When VRe (#221) is calculated with GGA-PBEsol, the ΔH_f is -0.35 eV atom⁻¹.
When LaCr2Si2 (#139) (uniaxially strained by +0.8% along [110]) is calculated with BEEF-vdW, the DOS within ~0.2 eV of E_F is 0.549 states/eV per atom and the largest local spin magnetic moment μ_spin is 2.336 Bohr magnetons.